Calculated properties

[hybrid DFT (HSE06)] K4NiPdTe4 (potassium nickel palladium telluride) (space group C2/m) (remark: doubtful: it includes the strain energy of another functional's geometry): mixing enthalpy with respect to Immm K2PdTe2 and Immm K2NiTe2 = -2.095 meV atom⁻¹